Calculated properties

crystal, symmetry, system, method, result
ZnCdGe2P2As2, "C2, monoclinic", -, HSE06, calculated smallest direct gap 1.331 eV; direction-averaged hole mass mh (harmonic mean) 0.176 m₀
CH5NS2, "Pc, monoclinic", external pressure of 4 GPa, PBEsol+D3(BJ), calculated smallest direct gap 1.432 eV
In2Ga3AsSb4, "R3m, rhombohedral", -, HISS+SOC, calculated smallest direct gap 0.205 eV
SnSi2 (tin silicide), "Pm, monoclinic", -, r²SCAN, calculated smallest direct gap 0.405 eV